DFT results

rev-vdW-DF2 run on TaMo4Se10 (P1) finished: computed energy gap = 0.00 eV
r2SCAN meta-GGA run on AgGaGeSe4 (I-4), Ni substituting for Ga, 1 in 5 (remark: doubtful) finished: computed largest gap near EF = 0.747 eV; vs experimental value: undoped AgGaGeSe4 (tetragonal): band gap 2.27 eV